First-principles data

A neutral Ru vacancy (site 1 of 2) in Ti5Ru4Ga (P4/mmm) (40-atom cell) was studied in DFT-r2SCAN, where its average DOS within approximately ±0.4 eV of the Fermi level equals 0.497 states/eV per atom.
A neutral Co antisite on the Ni site (Co$_{Ni}$) in tetragonal NiCo$_2$Te$_4$ (I4$_1$/amd) (28-site supercell) was studied in DFT-r2SCAN, where its average DOS within approximately ±0.4 eV of the Fermi level equals 0.505 states/eV per atom.
The neutral S vacancy (V$_{S}$) (next to 5 Cd and 1 Sn) in tetragonal Cd$_3$SnS$_4$ (P4/mmm) (32-atom supercell, referenced to the pure elements) was studied in DFT-r2SCAN, where its E$_f$ equals 2.8 eV.
Within BLYP, a neutral Ag self-interstitial (Ag$_{i}$) in monoclinic SrAg$_4$Ge$_2$ (P2/m) (28-site supercell) is found to have an average DOS within approximately ±0.4 eV of the Fermi level of 0.310 states/eV per atom.
Within DFT-PBEsol, a tetragonal Cu$_5$Al$_2$Si(100) slab (I4/mmm) (film thickness 3.8 Å) is found to have an E$_{vac}$ − E$_F$ of 4.5 eV.
The Ga_Hg defect in monoclinic Ag₂HgSnSSe₃ (Cm, #8) (1 out of 4) was studied in DFT-r2SCAN, where its lattice constant a equals 8.251 Å, its cell length b equals 8.503 Å, its unit cell dimension c equals 7.400 Å, its mean dopant-site bond length (CN = 4) equals 2.421 Å and its relative variation of the volume per atom equals -0.956 %.
The (001) surface of Sr8Ag (I4/mmm) (8.8 Å film) was studied in DFT-r2SCAN, where its mean distance to the closest neighbouring atom equals 3.626 Å, its film thickness measured between the outermost atomic centers equals 7.345 Å and its minimum distance between any two atoms equals 3.475 Å.
Within DFT-r2SCAN, an orthorhombic Ba$_3$SnCl$_2$(100) slab (Immm) (film thickness 9.5 Å) is found to have a surface energy σ of 0.5 J m-2.
Within PBEsol0, the neutral O vacancy (V$_{O}$) (site 1 of 2) in orthorhombic RbCO$_2$ (Pbam) (32-site supercell) (remark: doubtful) is found to have a calculated largest energy gap near the Fermi level of 3.033 eV.
Within DFT-HSE06, a cubic Cu$_3$Si(111) slab (Pm$\bar{3}$m) (film thickness 8.3 Å) (remark: doubtful: it includes the strain energy of another functional's geometry) is found to have a surface energy σ of 1.1 J m-2.
a triclinic Cu$_8$GaAl$_2$(100) slab (P$\bar{1}$) (film thickness 10.6 Å) was studied in DFT-r2SCAN, where its E$_{vac}$ − E$_F$ equals 4.5 eV.
Within MS1, a neutral interstitial B atom (B$_{i}$) in monoclinic CaPd$_2$P$_2$ (P2/m) (30-atom supercell, referenced to the pure elements) (remark: doubtful: it includes the strain energy of another functional's geometry) is found to have an E$_f$ of 2.1 eV.